Calculated properties

[hybrid DFT (HSE06)] baddeleyite-type HfO2, complex formed by strontium at the hafnium position and calcium at the hafnium position: total magnetization for charge state q = -4 = 0 Bohr magnetons